At the LDA level, HfZrSe4 [P-3m1] shows a minimum optical phonon frequency ω_min at the Γ point (imaginary modes negative) of 27.06 1/cm.